DFT results

1. (120) Ga₂MgSiN₄ surface [Pmn2₁, #31]: DFT-r2SCAN surface energy 1.94 J/m²
2. MgCdSb4 [F222], (100) surface: r2SCAN+rVV10 surface energy 0.48 J/m²